| compound | symmetry | system | functional | remark | result |
|---|---|---|---|---|---|
| the reaction CCHCHCCCO* → CCHCHCC* + CO* on Rh(211) | - | - | rev-vdW-DF2 | not checked against measurements | surface reaction energy ΔE, each adsorbate in its own cell -1.16 eV |
| clean β-Si3N4(10-10) surface | - | etch step CH3Cl(g) → CH3 (on 1 N) + Cl (on 1 Si), with the surface's N-Si parted (CH3Cl breaking its C-Cl bond), 1.32 nm² supercell | RPBE//r²SCAN+rVV10 | not checked against measurements | reactant adsorption energy (negative if bound) -0.55 eV; E(product) − E(separated reactants) -3.34 eV |
| dissociative electron attachment to gas-phase C2F5I giving CF2ICF2⁻ (a weakly bound complex of fragments) + F | - | parent molecule: pentafluoroiodoethane | PBE0-D3(BJ)//ωB97X-D3(BJ) | not checked against measurements | 0 K thermochemical threshold energy 2.08 eV |
| hydrogen-terminated Si(001)-2×1 surface with an in-plane strain of −3.0% | - | neutral Sb atom on Si's site, 2.22 nm² surface cell | HSE06-D3(BJ)//r²SCAN+rVV10 | its k-points omit Γ, so the gap may be too wide | theoretical gap of the thin slab with its surface states (with Sb in the top atomic layer, without that site's H) 1.56 eV; highest occupied level of the slab (with Sb in the top atomic layer, without that site's H, relative to vacuum) -5.14 eV; lowest unoccupied level of the slab (with Sb in the top atomic layer, without that site's H, relative to vacuum) -3.59 eV |
| Mo at the coincidence interface of Rh(111) with Ti-terminated TiN(111) | - | substituting on the most open Rh site, one solute atom per 1.00 nm², matched at 16:13 surface cells, rotated by 13.9°, TiN strained by -0.4% and -0.4% | r2SCAN | not checked against measurements; an idealized interface, with no sites tried inside the TiN | solute binding energy relative to a substitutional site in bulk Rh, negative if bound 1.21 eV |
| initially adsorbate-free β-Ga2O3(010) surface in a rearranged configuration, carrying adsorbed H at 2.9/nm² | - | reaction 1/2 H2(g) → H(surface), surface unit cell of 1.37 nm² | HSE06//r²SCAN+rVV10 | not checked against measurements; a rebuilt layer, which a real surface needn't reach | average ΔE of reaction over the coverage range from zero to the present coverage -0.64 eV |
| amorphous SiO2 with 4.1 OH per nm² | - | tricarbonyl(trimethylenemethane)ruthenium adsorbed on a full inhibitor layer of acetic acid (bound by AcOH + OH* → C2H3O2* + H2O; 3.4 per nm²), less one molecule per cell,, 1.45 nm² cell | r²SCAN+rVV10 | one patch of a glass that a learned potential made; the slab has a lower form | closest approach of the molecule's O to any inhibitor C atom 2.84 Å; z(Ru, precursor) − z(top heavy atom, undisturbed layer) 0.1 Å; q_Bader of the adsorbed molecule 0.00 e |
| bare m-HfO2(-111) surface | - | C atom (in C5HF6O2; bonded to O and 2 C; one of 2 alike) of reacted hexafluoroacetylacetone (enol) (split into C5HF6O2 (on Hf) and H (on O)), at a coverage of 0.76/nm² | HSE06 ΔSCF on r²SCAN+rVV10 geometries | its lab check passed, but had no case like this; other products may be lower; less sure, as electrons probably drifted into a level that the hole pulls down | C 1s XPS peak position on a binding-energy scale zeroed at the adsorbate-free surface's vacuum level and calibrated with one measured line 293.24 eV |
| 0.25 ML O(fcc)/Ir(111)-(2×2) | - | C atom (bonded to H, 2 C and Pt; one of 3 alike) of intact adsorbed Pt(MeCp)Me3, at a coverage of 0.98/nm² | RPBE ΔSCF on r²SCAN+rVV10 geometries | its lab check passed, but had no case like this | EB(C 1s) (EF = 0, calibrated to one experimental line) 284.49 eV |
| GaN | - | V_Ga-V_N associate, charge +3, spin 3/2, about Cs symmetry, nucleus: Ga with 4 N at 1.93 to 1.94 Å, 1.94 Å from the atom with the most spin, mean of 2 alike, the higher in isotropic coupling's size of 2 such | HSE06 | a state with opposed spins is lower; the ground state is unsure; the isotropic part lacks core polarization | ⁶⁹Ga principal hyperfine coupling constant (smallest in magnitude) -34.6 MHz; middle principal value of A(⁶⁹Ga) by magnitude -35.1 MHz; largest-magnitude principal value of the ⁶⁹Ga hyperfine tensor -35.9 MHz |
| Ge | - | Be_Ge, in the q = -2 charge state | PBEsol | from a small supercell, whose images affect the defect strongly | interatomic separation r(Be-Ge) for the 4 Ge atoms closest to Be 2.25 Å |
| ZrSiO4 | I4_1/amd, No. 141 | N_O, charge 0, spin 1/2, about Cs symmetry, nucleus: Si with 3 O at 1.62 Å and 1 N at 1.71 Å, 1.71 Å from the atom with the most spin | HSE06 | the isotropic part lacks core polarization | isotropic hyperfine constant a(²⁹Si) 33.9 MHz; ²⁹Si anisotropic hyperfine parameter b (with A∥ = a + 2b) 1.04 MHz |
| (110)-twinned MnP-type NiSi with Ni replaced by Sn at the twin boundary | - | solute concentration per unit boundary area: 1.47 nm⁻² | r2SCAN | not checked against measurements | ΔE_seg, most stable site, referenced to the like site in bulk NiSi (negative for binding) -0.80 eV |
| P substituting for Al at the Σ9 (221)[1-10] symmetric tilt grain boundary in CsCl-type NiAl | - | most stable site, one solute atom per 0.74 nm² | r2SCAN | - | solute-to-nearest-Ni distance for the P solute 2.21 Å; solute-to-nearest-Al distance for the P solute 2.56 Å; QTAIM charge of the P solute -0.85 e; phosphorus solute atomic volume from Voronoi analysis 11.9 Å^3 |
| reaction WCl5(g) + SiHCl3(g) → W(SiCl3)Cl4(g) + HCl(g) | - | - | transition-state theory with Eckart tunneling on r²SCAN-D4//ωB97X-D3(BJ) (ωB97X-V for some structures) | not checked against measurements; strong spin-orbit coupling is left out | log₁₀ of the second-order rate constant (cm³ molecule⁻¹ s⁻¹) in the infinite-pressure limit at 100 °C -30.6; log₁₀ of the second-order rate constant (cm³ molecule⁻¹ s⁻¹) in the infinite-pressure limit at 200 °C -27.2; log₁₀ of the second-order rate constant (cm³ molecule⁻¹ s⁻¹) in the infinite-pressure limit at 300 °C -25.0; log₁₀ of the second-order rate constant (cm³ molecule⁻¹ s⁻¹) in the infinite-pressure limit at 400 °C -23.3 |
| capture of a free electron by vapor-phase Ru(NH2)3 with dissociation to Ru(NH2)2⁻ + NH2 | - | - | r²SCAN-D4//ωB97X-D3(BJ) | not checked against measurements; a structure keeps a stray imaginary mode | 0 K thermochemical threshold energy 2.27 eV |
| OH-terminated a-WO3 (4.1 OH/nm²) as a model for tungsten native oxide | - | reaction O-H* + Mo(NtBu)2(NMe2)2 → O-Mo(NtBu)2(NMe2)* + HNMe2 (Mo(NtBu)2(NMe2)2 = bis(tert-butylimido)bis(dimethylamido)molybdenum), 10 Pa gas pressure, 1.46 nm² cell | transition-state theory on optB88-vdW//r²SCAN+rVV10 | not checked against measurements; a structure isn't fully relaxed; an upper limit; one patch of a glass that a learned potential made; other bonds change too; the product isn't quite the equation's | Arrhenius activation energy for product desorption into the gas phase at 250 °C 1.25 eV; log10[k_des(product) (s⁻¹)] at 250 °C 7.8 |
| amorphous In-Ga-Zn-O (In:Ga:Zn = 3:1:2) | - | Zn atom (neighbours O at 1.91, 1.94, 2.00 and 2.04 Å; nearest metal In at 3.05 Å; 4.03 Å from the defect) at interstitial H (charge 0; as H on metal; nearest metals Zn at 1.9 Å, In at 2.1 Å, In at 2.4 Å, Zn at 2.8 Å and In at 3.3 Å) | HSE06 on r²SCAN geometries | a learned potential made the glass; the structure isn't a minimum in HSE06; this form is never the stable one in HSE06 | s-channel spin population in the atom's projector augmented-wave sphere -0.001 electrons; np↑ − np↓ within the atomic PAW sphere 0.003 electrons; nd↑ − nd↓ in the atom's PAW sphere 0.007 electrons |
| V_N near the Si4O5N2/Si(001) interface | - | 1.9 Å from interface 2 in a-Si4O5N2, coordinated by 3 Si | HSE06 | one site in one model; one charge is only metastable; the defect moves or rebonds away from this site; a lower state of another sort isn't counted; this method missed its lab check | thermodynamic transition level ε(+1/0) relative to the Si valence band maximum 1.81 eV; energy from the +1/0 defect level up to the conduction band minimum of silicon -0.68 eV; Fermi level above the amorphous Si4O5N2 VBM at which charge states +1 and 0 have equal formation energy 4.08 eV; E_CBM(a-Si4O5N2) − ε(+1/0) 1.92 eV |
| interstitial oxygen in amorphous indium zinc oxide (In:Zn = 1:2) | - | at a site where it rests at charge 0 as a peroxide ion, with O bonded to Zn at 1.99 Å, In at 2.13 Å, Zn at 2.45 Å, and O bonded to Zn at 2.08 Å, In at 2.30 Å, In at 2.31 Å | HISS | a learned potential made the glass; not checked against measurements, and a related check on crystals missed; one site in one model; includes a lasting rearrangement of the glass | trap depth Ec − Et (0/2-) 1.27 eV; trap level Et − Ev (0/2-) 1.66 eV |
| dissociative electron attachment to gas-phase SiH3OO yielding O⁻ and SiH3O | - | parent molecule: silylperoxyl radical | ωB97M-V//ωB97X-D3(BJ) | not checked against measurements | 0 K thermochemical threshold energy 1.22 eV |
| isolated system of one neutral krypton atom and one neutral ruthenium atom | - | head-on impact, CM-frame energies, lowest electronic state obtained | scalar-relativistic LDA | not checked against measurements | turning-point distance for a collision energy of 1 eV 2.039 Å; turning-point distance for a collision energy of 3 eV 1.875 Å; turning-point distance for a collision energy of 10 eV 1.645 Å; turning-point distance for a collision energy of 30 eV 1.403 Å; turning-point distance for a collision energy of 100 eV 1.134 Å; turning-point distance for a collision energy of 300 eV 0.897 Å |
| gaseous AlHCl | - | name: chlorohydridoaluminium | ωB97X-D3(BJ) | - | Hirshfeld charge on Al 0.37 e; Hirshfeld charge on H -0.14 e; Hirshfeld charge on Cl -0.23 e; unpaired spin population on aluminum from Hirshfeld analysis 0.79; unpaired spin population on hydrogen from Hirshfeld analysis 0.13; unpaired spin population on chlorine from Hirshfeld analysis 0.08 |
| CHNH_ad → HCN_ad + H_ad on RhSi(011) (MnP-type, Si-terminated, axes b < a < c) | - | - | r²SCAN+rVV10//rev-vdW-DF2 | not checked against measurements | surface reaction energy ΔE, each adsorbate in its own cell 0.60 eV |